Calculated properties

PBEsol predicts that ordered Ba$_{0.75}$Ca$_{0.25}$Se (P4/mmm) has a calculated min. direct gap of 1.746 eV.
evGW@r²SCAN gives Ge3SiC4 (P-6m2) (+1% uniaxial strain along [11-20]) a calculated min. direct gap of 2.207 eV.
SCAN0 predicts that CB$_4$Cl$_6$O (R3m) has a calculated min. direct gap of 6.510 eV.
HSE06+D3 predicts that GeI$_4$ (I$\bar{4}$2m) (pressurized to 6 GPa) has a calculated min. direct gap of 2.114 eV and a hole effective mass (harmonic mean over directions) of 0.412 m_0.
HSE06 gives Zn2Al2N2SO (Pm) a calculated min. direct gap of 2.102 eV and a hole effective mass (harmonic mean over directions) of 0.559 m_0.
TASK predicts that BiAsTe$_3$ (R3m) has a calculated min. direct gap of 0.753 eV.
HSE06 gives Al8N2P4SbAs (Fmm2) (+4.5% uniaxial strain along [001]) (remark: doubtful) a calculated min. direct gap of 0.548 eV.
r²SCAN gives Cd$_2$Sn$_2$PSb$_3$ (C2) (under biaxial strain of -1.2% in the (001) plane) (remark: doubtful: the gap is so narrow that the bands may be crossed or inverted) a calculated min. direct gap of 0.020 eV.
HSE06 predicts that CsCdCl$_2$Br (P4/mmm) has a calculated min. direct gap of 3.045 eV, a Hill-averaged shear modulus G$_H$ of 14.44 GPa, a Young's modulus E in the Hill approximation of 37.43 GPa, a C$_{11}$ of 54.52 GPa, a C$_{12}$ of 21.47 GPa and a C$_{13}$ of 17.77 GPa.
vdW-DF3-opt1 predicts that Cs2NaAsF6 (Fm-3m) has a calculated min. direct gap of 4.742 eV.
rVV10 predicts that Au2SiSe3 (Cc) has a calculated min. direct gap of 1.153 eV.
HSE06 gives Ga$_7$AlAs$_2$Sb$_6$ (Pm) (under biaxial strain of +1.6% in the (001) plane) a calculated min. direct gap of 0.285 eV.